Computed values

Calculations on p-type transport in okayamalite (Ca2SiB2O7) with r²SCAN+SOC (remark: The holes are so heavy that they may hop rather than move in bands, which the calculation assumes) yield a highest power factor over relaxation time (300 K) of 17 ×10¹⁰ W/(m K² s), a highest power factor over relaxation time (600 K) of 17 ×10¹⁰ W/(m K² s) and a highest power factor over relaxation time (900 K) of 17 ×10¹⁰ W/(m K² s).